First-principles data

Formula & System & Theory & Remark & Result \\
\hline
Ge(110) covered by 1 ML H (one per top Ge atom) & etch step Cl2(g) → Cl (on a further Ge) + Cl (on the site's own Ge and its neighbour Ge), with the surface's Ge-Ge and Ge-Ge parted (the first reaction of Cl2 near the Ge-Ge back bond of (*Ge)(*GeH)2GeCl), simulation cell with a 1.36 nm² cross-section parallel to the surface & r²SCAN+rVV10 & - & ΔZPE of activation from the adsorbed state -0.01 eV; ZPE(TS) − ZPE(separated reactants) 0.01 eV; ZPE correction to E$_{ads}$ before reaction 0.02 eV; zero-point contribution to the reaction energy, referenced to the separated reactants and taken to the product 0.04 eV \\
bare (110) face of GaP & reaction NH3(g) → NH2* + H* (dissociative adsorption; NH2 goes to the Ga atom and H to the P atom) at two bonded surface atoms (bare Ga and bare P), calculated in a cell of 1.25 square nanometers & r²SCAN+rVV10 & - & ΔZPE (adsorbed reactants → transition state) -0.20 eV; ΔZPE‡ relative to the separated reactants -0.07 eV; change in zero-point energy upon adsorption, before any reaction 0.12 eV; zero-point correction to the energy of reaction, from isolated reactants to the product -0.03 eV \\
α-cristobalite SiO2(101) with 4.9 F per nm² & ligand transfer F* + TiBr4 → Br* + TiFBr3, which hands Br to a top Si atom (originally bonded to 3 O and 1 F), 1.63 nm² cell & r²SCAN+rVV10 & - & ΔZPE of activation from the adsorbed state -0.02 eV; ZPE(TS) − ZPE(separated reactants) -0.01 eV; ZPE correction to E$_{ads}$ before reaction 0.01 eV; ZPVE correction to ΔE$_{rxn}$ (separated products relative to separated reactants) -0.02 eV \\
β-Si3N4(0001) with 6.0 NH2 and 6.0 NH per nm² & reaction N-H* + SiH3(NsBu2) → N-SiH3* + HNsBu2 (first ligand exchange; NsBu2 = di-sec-butylamido), 1.50 nm² cell & r²SCAN+rVV10 & - & ΔZPE (adsorbed reactants → transition state) -0.10 eV; ΔZPE‡ relative to the separated reactants -0.07 eV; change in zero-point energy upon adsorption, before any reaction 0.03 eV; ZPE contribution to ΔE$_{rxn}$ (separated products relative to separated reactants) 0.03 eV \\
bare tetragonal W2N(001), of the β-Mo2N type & etch step HF(g) → F (on 1 W) + H (on 1 N) (HF splitting its H-F bond, starting over W and N), simulation cell with a 1.46 nm² cross-section parallel to the surface & r²SCAN+rVV10 & its electronic state is in doubt; the surface is metastable, as it has a lower form & ΔZPE of activation from the adsorbed state -0.07 eV; ZPE correction to E$_{ads}$ before reaction 0.03 eV \\
fluorinated monoclinic HfO2(-111), with 18.3 F per nm² & ligand transfer F* + CH3COOH → CH3COO* + HF, which hands CH3COO to a top Hf atom (originally bonded to 5 F and 3 O), 1.31 nm² cell & r²SCAN+rVV10 & other bonds change too; the saddle may be that of another motion; the starting site has a lower form; the surface is metastable, as it has a lower form & ΔZPE of activation from the adsorbed state -0.07 eV; ZPE(TS) − ZPE(separated reactants) 0.00 eV \\
(010) surface of fluorinated β-Ga$_{2}$O$_{3}$, 11.6 F atoms/nm² & ligand transfer F* + SiBr(CH3)3 → Br* + SiF(CH3)3, which hands Br to a top Ga atom (originally bonded to 3 F and 2 O), simulation cell with a 1.37 nm² cross-section parallel to the surface & r²SCAN+rVV10 & the surface is metastable, as it has a lower form & ΔZPE of activation from the adsorbed state -0.01 eV; ZPE(TS) − ZPE(separated reactants) -0.01 eV; ZPE correction to E$_{ads}$ before reaction 0 eV \\
otherwise H-covered Ge(001)-2×1 & reaction SiH2Cl2(g) → SiH2Cl* + Cl* (dissociative adsorption; SiH2Cl goes to the P atom and Cl to the Ge atom) at the two atoms of one dimer (bare Ge and bare P), 2.56 nm² cell & r²SCAN+rVV10 & - & zero-point vibrational energy (ZPVE) correction to the barrier height, measured from the adsorbed state -0.01 eV; zero-point correction to E$_{TS}$, with the separated reactants as the zero of energy 0.01 eV; ZPE(adsorbed state before reaction) − ZPE(separated reactants) 0.02 eV; ΔE$_{ZPE}$ of the product state, referenced to the separated reactants 0.01 eV \\
bare GaN(10-10) & reaction TiCl4 → TiCl3* + Cl* (dissociative adsorption), calculated in a cell of 0.99 square nanometers & r²SCAN+rVV10 & other bonds change too; the saddle covers only a later part of the step & zero-point correction to the activation barrier (from the start of the path) -0.01 eV; ΔZPE‡ relative to the separated reactants 0.00 eV \\
hydroxylated α-Al$_{2}$O$_{3}$(0001) with 15.3 bridging OH/nm² & reaction O-H* + Cu(hfac)2 → O-Cu(hfac)* + Hhfac (first ligand exchange), cell cross-section 1.37 nm² parallel to the surface & r²SCAN+rVV10 & crowded by its periodic images & zero-point vibrational energy (ZPVE) correction to the barrier height, measured from the adsorbed state -0.04 eV; zero-point correction to E$_{TS}$, with the separated reactants as the zero of energy -0.05 eV \\
clean GaAs(001)(2×4)-β2 & reaction Si2H6(g) → SiH3* + SiH3* (dissociative adsorption; SiH3 goes to the Ga atom and SiH3 to the As atom) at a threefold atom at the trench's edge and the dimer atom that it bears (bare Ga and bare As), cell cross-section 2.55 nm² parallel to the surface & r²SCAN+rVV10 & - & zero-point vibrational energy (ZPVE) correction to the barrier height, measured from the adsorbed state -0.04 eV; zero-point correction to E$_{TS}$, with the separated reactants as the zero of energy -0.03 eV; ZPE(adsorbed state before reaction) − ZPE(separated reactants) 0.02 eV; ΔE$_{ZPE}$ of the product state, referenced to the separated reactants 0.03 eV \\
bare (11$\bar{2}$0) face of AlN & reaction GaCl3(g) → GaCl2* + Cl* (dissociative adsorption; GaCl2 goes to the Al atom and Cl to the N atom) at two bonded surface atoms (bare Al and bare N), calculated in a cell of 1.07 square nanometers & r²SCAN+rVV10 & - & ΔZPE (adsorbed reactants → transition state) -0.07 eV; ΔZPE‡ relative to the separated reactants -0.03 eV; change in zero-point energy upon adsorption, before any reaction 0.04 eV \\
anatase-TiO$_{2}$ (101) surface without adsorbates & reaction SiH3* → SiH2* + H* (further dissociation; following SiH3(NiPr2) → SiH3* + NiPr2*; the grafted Si is bonded to one O of the surface), cell cross-section 1.16 nm² parallel to the surface & r²SCAN+rVV10 & - & ZPE correction to E$_{a}$ -0.04 eV; zero-point correction to ΔE$_{rxn}$ -0.03 eV \\
hydroxylated rutile SnO2(110), with 4.7 terminal OH and 4.7 bridging OH per nm² & etch step *Sn + *OH + HCl(g) + H2O(g) → *Sn-Cl + H2O(g) + H2O(g) (HCl turning OH into H2O, with H2O as the proton's relay), computational cell spanning 1.29 nm² in the surface plane & r²SCAN+rVV10 & may be too low, as electrons may enter the slab's coarsely sampled conduction band; sensitive to the slab's thickness & zero-point correction to the activation barrier (from an intermediate) 0.05 eV \\
bare InAs(111)B surface in its (2×2) phase & reaction Sb(CH3)3(g) → Sb(CH3)2* + CH3* (dissociative adsorption) at two atoms of one trimer (bare As and bare As), cell cross-section 1.92 nm² parallel to the surface & r²SCAN+rVV10 & - & zero-point vibrational energy (ZPVE) correction to the barrier height, measured from the adsorbed state -0.14 eV; zero-point correction to E$_{TS}$, with the separated reactants as the zero of energy -0.12 eV; ZPE(adsorbed state before reaction) − ZPE(separated reactants) 0.03 eV \\
fluorine-terminated bixbyite-type In$_{2}$O$_{3}$(111) with a F surface density of 3.4 nm⁻² & ligand transfer F* + AlCl(CH3)2 → Cl* + AlF(CH3)2, which hands Cl to a top In atom (originally bonded to 3 O and 3 F), simulation cell with a 1.78 nm² cross-section parallel to the surface & r²SCAN+rVV10 & the reagent may bind far more strongly at the surface's O; the saddle may be that of another motion & ΔZPE of activation from the adsorbed state -0.01 eV \\
otherwise H-covered diamond(110) & reaction C2H2(g) → C2H2* (addition to dangling bonds; one C atom bonds to each site) at two top atoms that face each other across a trough (bare C and bare C), 1.07 nm² cell & r²SCAN+rVV10 & - & zero-point vibrational energy (ZPVE) correction to the barrier height, measured from the adsorbed state -0.02 eV; zero-point correction to E$_{TS}$, with the separated reactants as the zero of energy 0.00 eV; ZPE(adsorbed state before reaction) − ZPE(separated reactants) 0.01 eV; ΔE$_{ZPE}$ of the product state, referenced to the separated reactants 0.24 eV \\
hydroxylated monoclinic ZrO$_{2}$($\bar{1}$11), with 4.5 bridging OH per nm² & reaction O-H* + O-Zr(NEt2)3* → (O)2Zr(NEt2)2* + HNEt2 (later ligand exchange; following O-H* + Zr(NEt2)4 → O-Zr(NEt2)3* + HNEt2; the grafted Zr is bonded to two O of the surface), calculated in a cell of 1.33 square nanometers & r²SCAN+rVV10 & - & zero-point vibrational energy correction to the activation barrier -0.12 eV \\
unpassivated Al(111) surface & reaction GeH4 → GeH3* + H* (dissociative adsorption), cell cross-section 1.10 nm² parallel to the surface & r²SCAN+rVV10 & - & zero-point vibrational energy (ZPVE) correction to the barrier height, measured from the adsorbed state -0.11 eV; zero-point correction to E$_{TS}$, with the separated reactants as the zero of energy -0.10 eV; ZPE(adsorbed state before reaction) − ZPE(separated reactants) 0.01 eV; ΔE$_{ZPE}$ of the product state, referenced to the separated reactants -0.06 eV \\
fluorine-passivated Si$_{0.5}$Ge$_{0.5}$(100)-2×1 surface with a single F bonded to every dimer atom & etch step F2(g) → F (on a further Ge and a further Ge) + F (on the site's neighbour Ge), with the surface's Ge-Ge parted (the first reaction of F2 near the Si-Ge back bond of (*Ge)(*GeF)(*Si)SiF), near the site: one Ge that starts bonded to Si at 2.39, Ge at 2.44, Ge at 2.44 and Ge at 2.45 Å, 1.22 nm² cell & r²SCAN+rVV10 & one random arrangement of the alloy & ZPE correction to E$_{a}$ (adsorbed state → TS) -0.02 eV; ZPE correction to E$_{TS}$ (referenced to the separated reactants) 0.00 eV; ΔE$_{ZPE}$ of adsorption into the pre-reaction state 0.02 eV; vibrational zero-point correction to the product energy with respect to the infinitely separated reactants 0.03 eV \\
hydroxylated hexagonal La2O3(0001), with 10.0 OH per nm² & reaction O-H* + O-Ta(NtBu)(NEt2)2* → (O)2Ta(NtBu)(NEt2)* + HNEt2 (later ligand exchange; following O-H* + Ta(NtBu)(NEt2)3 → O-Ta(NtBu)(NEt2)2* + HNEt2; the grafted Ta is bonded to one O and one OH of the surface), 1.20 nm² cell & r²SCAN+rVV10 & other bonds change too & ZPE correction to E$_{a}$ -0.07 eV \\
Si(100)-(2×1), with one H on each dimer atom & reaction Si-H* + Mn(EtCp)2 → Si-Mn(EtCp)* + EtCpH (ligand exchange on a hydrogen-ended surface), 1.18 nm² cell & r²SCAN+rVV10 & its electronic state is in doubt; the saddle covers only a later part of the step & zero-point vibrational energy (ZPVE) correction to the barrier height, measured from the adsorbed state -0.02 eV \\